{"compound": "transition state in the aqueous cleavage of Sc-N in the Sc(OH)F(H₂O)-NHSc(OH)₂(H₂O) model cluster of ScN by the OH⁻ ion", "system": "3 further explicit waters, etchant at 1 mol/L, hydrolysis; at this point: Sc-N breaks and H transfer", "method": "B3LYP-D4/C-PCM", "Sc-N distance (bond to the leaving group) [Å]": 2.759, "magnitude of the imaginary frequency [cm-1]": 132}
{"compound": "reaction Si2H6* → 2 SiH3* on Ir(111) precovered with 2.5 Me-amd per nm²", "system": "1.61 nm² cell, Me-amd: N,N'-dimethylacetamidinate", "method": "optB88-vdW//rev-vdW-DF2", "remark": "the same calculation in rev-vdW-DF2 missed its lab check on clean surfaces' barriers; the path may rise further; any barrier to entering the layer is left out; only an estimate, as no saddle converged", "energy of the transition state relative to the gas-phase reactant [eV]": 0.05}